{"compound": "amorphous InGaZnO4 generated with a cooling rate of 3 K/ps", "system": "O atom (bonded to 2 In, 1 Ga and 1 Zn; 3.02 Å from the defect) at an O vacancy holding one H (charge +1; as H on metal; the missing O was bonded to 2 In and 1 Ga; nearest metals Ga at 1.9 Å, In at 2.0 Å, In at 2.4 Å, Ga at 3.3 Å and Zn at 3.4 Å)", "method": "LAK on r²SCAN geometries", "remark": "such values missed their lab check; a learned potential made the glass", "¹⁷O NMR quadrupolar coupling parameter C_Q [MHz]": -2.50}